## amorphous InGaZnO4 cooled from the melt at 3 K/ps, Zn atom (bonded to 4 O at 1.91 to 2.01 Å) (the lower in coupling of 2 such), undefected host, quenched structure no. 8
r2SCAN with semicore states results
remark: such values missed their lab check; a learned potential made the glass
⁶⁷Zn C_Q: -18.9 MHz

## amorphous In-Zn oxide (In:Zn = 1:3), Zn atom (bonded to 4 O; to 5 O without the defect; 2.43 Å from the defect) at an O vacancy holding one H (charge +1; as H on metal; the missing O was bonded to 1 In and 3 Zn; nearest metals Zn at 2.0 Å, Zn at 2.0 Å, In at 2.4 Å, Zn at 2.4 Å and Zn at 3.2 Å)
LAK on r2SCAN geometries results
remark: such values missed their lab check; a learned potential made the glass; the sign means little, as η is near 1
⁶⁷Zn C_Q: 24.9 MHz

## a-InGaZnO (In:Ga:Zn = 1:1:4), Zn atom (bonded to 3 O; to 4 O without the defect; 2.36 Å from the defect) at an O vacancy holding one H (charge -1; as H on metal; the missing O was bonded to 1 Ga and 3 Zn; nearest metals Ga at 1.7 Å, Zn at 2.0 Å, Zn at 2.5 Å, Zn at 2.6 Å and Zn at 3.3 Å)
LAK on r2SCAN geometries results
remark: such values missed their lab check; a learned potential made the glass; it may ionize in a larger cell; metals trap two of the electrons, and in HSE06 such forms are almost never as stable as charge +1; includes a lasting rearrangement of the glass
⁶⁷Zn C_Q: 38.3 MHz